{"compound": "Mg₂BN₂Br(010) slab", "space_group": "C2/c, #15", "system": "film thickness 9.9 Å", "method": "r2SCAN", "electron affinity [eV]": 2.54}
{"compound": "Cs₂SnZn₂Te₄(010) slab", "space_group": "C2/m, #12", "system": "film thickness 9.0 Å", "method": "r2SCAN", "electron affinity [eV]": 2.68}
{"compound": "ordered Sn₀.₅Ge₀.₅Se₀.₅Te₀.₅(010) slab", "space_group": "R3m, #160", "system": "film thickness 6.3 Å", "method": "PBEsol", "electron affinity [eV]": 4.22}
{"compound": "Ti₂HgBr₄(010) slab", "space_group": "C2/m, #12", "system": "film thickness 8.6 Å", "method": "PBEsol", "electron affinity [eV]": 3.67}